When the (100) surface of CsVO3 (space group Pbcm) is calculated with r2SCAN meta-GGA, the surface energy is 0.3 J/m². When Ra2HfO4 (space group I4/mmm) is calculated with HSE06 hybrid DFT, the computed band gap is 4.8 eV. When Si3(BO3)4 (space group F-43c) is calculated with r²SCAN+rVV10, the volume is 15 Å³ per atom. We ran r2SCAN meta-GGA on V$_{3}$AlB$_{8}$ (space group P$\bar{6}$m2) and found that its net moment is 0.0 μB per atom. We ran r2SCAN meta-GGA on ZnHf$_{2}$S$_{4}$ (space group Fd$\bar{3}$m) and found that its density is 6.51 g/cm³, its energy above competing phases is 52 meV/atom, its cohesive energy is 5.21 eV/atom and its states at Fermi level is 0.45 per eV per atom. We ran r2SCAN meta-GGA on K$_{12}$TaO$_{6}$ (space group R$\bar{3}$) and found that its width of the clear window above the lowest plasmon is 0.33 eV, its width of the hyperbolic range of photon energy is 0.00 eV, its chroma C* is 20, its lightness L* is 36, its redness a* is 10 and its yellowness b* is 17. We ran r²SCAN, with independent particles on W$_{2}$IrB$_{2}$ (space group Pnnm) and found that its film's extinction coefficient k at 193 nm is 2.45, its film's refractive index n at 193 nm is 2.11 and its thickness for an optical density of 3 at 193 nm is 43 nm. When Co$_{2}$V$_{2}$O$_{7}$ (space group P$\bar{1}$) is calculated with r²SCAN+U (remark: the magnetic order is undecided), the net moment is 0.3 μB per atom. We ran r2SCAN meta-GGA on BaSc$_{2}$Si$_{2}$O$_{8}$ (space group R$\bar{3}$) and found that its bulk modulus is 64 GPa. We ran r2SCAN meta-GGA on TiNbC$_{2}$ (space group I4$_{1}$/amd) and found that its root-mean-square Fermi velocity is 6.86 10⁵ m/s, its plasma frequency along a is 6.01 eV, its plasma frequency along b is 6.01 eV and its plasma frequency along c is 4.28 eV. We ran Boltzmann equation in PET-MAD, on a structure that the potential relaxed and DFT didn't, with Mg's mass set to 65.4 on Mg$_{2}$SnAs$_{2}$Se (space group I$\bar{4}$m2) (temperature: 300, mass of: Mg, mass: 65.4) and found that its share of the lattice thermal conductivity that is tunnelling between modes at 300 K by the Boltzmann equation in a learned potential, with one element's mass changed is 0.83 %, its share of the heat-carrying phonons' scattering that is by four-phonon collisions at 300 K by the Boltzmann equation in a learned potential, with one element's mass changed is 12.2 %, its free path beyond which half of the heat is carried at 300 K by the Boltzmann equation in a learned potential, with one element's mass changed is 105.8 nm, its lattice thermal conductivity along a at 300 K by the Boltzmann equation in a learned potential, with one element's mass changed is 15.43 W/(m K), its lattice thermal conductivity along b at 300 K by the Boltzmann equation in a learned potential, with one element's mass changed is 15.43 W/(m K) and its lattice thermal conductivity along c at 300 K by the Boltzmann equation in a learned potential, with one element's mass changed is 9.96 W/(m K). When Be$_{3}$TeSe$_{2}$ (space group Imm2) (temperature: 300, mass of: Te, mass: 79.0) is calculated with Boltzmann equation in r²SCAN+rVV10, with Te's mass set to 79, the mean lattice thermal conductivity at 300 K by the Boltzmann equation in r2SCAN, with one element's mass changed is 79.02 W/(m K), the lattice thermal conductivity in its best direction at 300 K by the Boltzmann equation in r2SCAN, with one element's mass changed is 82.93 W/(m K), the lattice thermal conductivity in its worst direction at 300 K by the Boltzmann equation in r2SCAN, with one element's mass changed is 75.74 W/(m K), the ratio of the best direction's lattice thermal conductivity to the worst's at 300 K by the Boltzmann equation in r2SCAN, with one element's mass changed is 1.09, the mean lattice thermal conductivity with one isotope of each element at 300 K by the Boltzmann equation in r2SCAN, with one element's mass changed is 159.37 W/(m K) and the mean width of the phonons, as a share of their frequency, at 300 K by the Boltzmann equation in r2SCAN, with one element's mass changed is 0.19 %. When MgSnO$_{3}$ (space group R$\bar{3}$) (temperature: 300) is calculated with Boltzmann equation in PET-MAD, on a structure that the potential relaxed and DFT didn't, the share of the lattice thermal conductivity that is tunnelling between modes at 300 K by the Boltzmann equation in a learned potential is 2.20 %, the share of the heat-carrying phonons' scattering that is by four-phonon collisions at 300 K by the Boltzmann equation in a learned potential is 3.0 %, the free path beyond which half of the heat is carried at 300 K by the Boltzmann equation in a learned potential is 76.9 nm, the lattice thermal conductivity along a at 300 K by the Boltzmann equation in a learned potential is 14.16 W/(m K), the lattice thermal conductivity along b at 300 K by the Boltzmann equation in a learned potential is 14.16 W/(m K) and the lattice thermal conductivity along c at 300 K by the Boltzmann equation in a learned potential is 13.50 W/(m K). Measurements on MgSnO3 (phase not stated) find a thermal conductivity of 0.0761 W/(cm K) (317.3 K, bulk density 5.18 g/cm3, water absorption 0.26%) and a thermal conductivity of 0.0808 W/(cm K), or 8.08 W/(m K) (321.7 K, bulk density 5.18 g/cm3, water absorption 0.26%). We ran HSE06, intrinsic part, bands filled at 300 K on Ba$_{4}$Pt$_{9}$Au$_{3}$ (space group R$\bar{3}$m) and found that its spin Hall conductivity in HSE06 is 624 ħ/e S/cm and its spin Hall conductivity in HSE06 with the spin along its own flow is 890 ħ/e S/cm. We ran r²SCAN+rVV10 on Tl$_{2}$SiF$_{6}$ (space group Fm$\bar{3}$m) and found that its density is 6.31 g/cm³, its energy above competing phases is 7 meV/atom and its cohesive energy is 4.51 eV/atom. Experiment gives it a density of 5.72 g/cm³. We ran r2SCAN meta-GGA on Li$_{2}$MoSiN$_{4}$(110) (space group I$\bar{4}$) and found that its surface energy is 1.5 J/m². We ran r2SCAN meta-GGA on Li$_{4}$CoH$_{5}$ (space group I4/m) and found that its net moment is 0.0 μB per atom. We ran r2SCAN meta-GGA on B$_{5}$PS (space group P6$_{3}$mc) and found that its volume is 11 Å³ per atom. We ran r²SCAN+rVV10 on MgIn$_{6}$As$_{4}$Se$_{4}$(331) (space group F$\bar{4}$3m) (remark: may be polar) and found that its surface energy is 0.8 J/m². We ran Boltzmann equation in PET-MAD, on a structure that the potential relaxed and DFT didn't on LiCu$_{2}$VSe$_{4}$ (space group P$\bar{4}$2m) (temperature: 300) and found that its mean lattice thermal conductivity at 300 K by the Boltzmann equation in a learned potential is 5.61 W/(m K), its lattice thermal conductivity in its best direction at 300 K by the Boltzmann equation in a learned potential is 7.26 W/(m K), its lattice thermal conductivity in its worst direction at 300 K by the Boltzmann equation in a learned potential is 2.29 W/(m K), its ratio of the best direction's lattice thermal conductivity to the worst's at 300 K by the Boltzmann equation in a learned potential is 3.17, its mean lattice thermal conductivity with one isotope of each element at 300 K by the Boltzmann equation in a learned potential is 5.71 W/(m K) and its mean width of the phonons, as a share of their frequency, at 300 K by the Boltzmann equation in a learned potential is 2.19 %. When LiMg2SbP (space group P3m1) is calculated with rev-vdW-DF2, the energy of formation is -0.4 eV per atom. We ran HSE06 hybrid DFT on Mn3TaO8 (space group P1) and found that its energy of formation is -2.0 eV per atom. We ran r2SCAN meta-GGA on MgCu6Zn5 (space group P-3m1) and found that its bulk modulus is 120 GPa. We ran r2SCAN meta-GGA on TaTcSi (space group Ima2) and found that its net moment is 0.0 μB per atom. We ran strained cells' levels (r²SCAN, without spin-orbit coupling) on Sn$_{5}$TeS$_{4}$ (space group Cmc2$_{1}$) (temperature: 600, bands: hse06, carriers: holes, doping: 19) and found that its holes' deformation potential is 1.9 eV. When ErHg(110) (space group Pm$\bar{3}$m) is calculated with r2SCAN meta-GGA, the work function is 3.7 eV. When Rb$_{2}$AgAu$_{2}$ (space group Immm) is calculated with r²SCAN+rVV10, from the optical spectrum, the plasma energy of the free electrons is 4.24 eV. When LaTa$_{3}$O$_{6}$ (space group P6$_{3}$22) is calculated with r2SCAN meta-GGA, the bulk modulus is 173 GPa. When TlLaSn$_{3}$Se$_{5}$ (space group R3m) (gap: HSE06, wavelength: 450, period: 123, width: 37, height: 185) is calculated with Meep, on r²SCAN with the gap of HSE06, the wire-grid extinction ratio at 450 nm is 45.3 dB and the wire-grid transmittance at 450 nm is 56 %. We ran r2SCAN meta-GGA on Ca$_{6}$CBi$_{2}$(001) (space group P4/mmm) and found that its surface energy is 0.8 J/m². When VW6O12 (space group P1) is calculated with HSE06 hybrid DFT, the computed band gap is 1.4 eV. When Dy$_{2}$HfRu$_{3}$ (space group P4/mmm) is calculated with r2SCAN meta-GGA, the resistivity at 300 K is 6 μΩ cm.